First-principles data

[r2SCAN on r2SCAN+rVV10 geometries] bare Mo(110) slab, surface Mo atom (bonded to 10 Mo, and to C of the adsorbate; level with the adsorbate-free surface's top heavy atom; one of 2 alike) beside intact adsorbed benzene, surface coverage 0.89 nm⁻²: ground-state Bader charge of Mo = 0.10 e, atoms-in-molecules (AIM) charge on Mo with the core vacancy present and its charge counted = -0.34 e, full span of initial-state Mo 3d5/2 XPS shifts within the set of like atoms (highest − lowest) = 0.18 eV
[harmonic transition-state theory on r2SCAN+rVV10//rev-vdW-DF2] the reaction IrHCl2* → IrCl2* + H* on Ir(111) (remark: the same calculation in rev-vdW-DF2 missed its lab check on barriers; a bond is so stretched that an adsorbate may be little more than its pieces): log₁₀(k_−1/s⁻¹), reverse step, per site with θ = 1 for each reacting adsorbate, T = 300 °C = 10.3
[LDA] layered hexagonal (held flat) AlN with Ge on 18.8% of the cation sites and compensating vacancies on 6.25% of the cation sites, stress-free, one quasi-random Al36Ge9N48 cell (remark: the same calculation in HSE06 missed its lab check): computed bandgap (counting any defect levels) = 2.28 eV
[rev-vdW-DF2 on r2SCAN+rVV10 geometries] Bi adatom on a free-standing 1H-MoS2 monolayer with two neighbouring V_S2 column vacancies, top and bottom S missing in each (remark: the same calculation in r2SCAN+rVV10 missed its lab check): binding strength at the deepest site, measured from the isolated atom (positive if bound) = 3.16 eV, ETS − E_free atom for penetration through the sheet = 0.47 eV, ΔE at the most stable site, relative to an adatom on the defect-free sheet = -2.76 eV, energy at the through-sheet saddle point with respect to an adatom on the defect-free sheet = 0.88 eV
[HISS] interstitial H near the interface of nitrided SiO2 on the polar faces of 4H-SiC, 1.0 Å into the 4H-SiC from interface 1, the Si face, (0001), of 4H-SiC against nitrided SiO2, bonded to 1 C + 1 Si at charge +1, bonded to 2 Si at charge -1 (remark: one site in one model; a metastable level in HSE06; its depth differs with its charge; the same calculation in HSE06 missed its lab check): (0/-1) charge transition level above the VBM of 4H-SiC = 2.17 eV
[HSE06-D3//r2SCAN+rVV10] NH3 adsorbed on hydroxylated MgO(111), with 13.1 bridging OH per nm², molecular adsorption, coverage 1.09 nm⁻² (remark: not checked against measurements): ΔE_ads (negative means binding) = -0.29 eV
[PBEsol] rutile-type TiO2 with 1 Zn and 2 Sb substituted on the Ti sublattice per 8-formula-unit cell, lowest-energy ordering found, stress-free Imm2 structure, ideal rutile setting with a ≤ b (remark: not checked against measurements; its symmetry isn't settled; one mode may be slightly unstable): lattice parameter a = 4.633 Å, length of lattice vector b = 4.633 Å, c lattice parameter = 3.018 Å, V/Z = 32.40 Å^3, maximum absolute deviation of the lattice angles α, β, γ from 90° = 0.3 degrees
[r2SCAN ΔSCF on r2SCAN+rVV10 geometries] α-cristobalite SiO2(101) slab terminated by 2.4 Me3SiO and 2.4 OH groups per nm² of surface, Cl atom (bonded to Hf; accepting an H bond from O; one of 4 alike) of intact adsorbed HfCl4, surface coverage 0.61 nm⁻² (remark: not checked against measurements; one of several forms of this termination): Cl 2p3/2 XPS chemical shift referenced to the Cl atom bonded to Hf in the free HfCl4 molecule = -2.02 eV, Cl 2p3/2 CLS in the initial-state approximation, relative to Cl bonded to Hf in isolated HfCl4 molecules = -1.07 eV, final-state relaxation contribution to the Cl 2p3/2 chemical shift from chlorine bonded to hafnium in the free HfCl4 molecule = -0.95 eV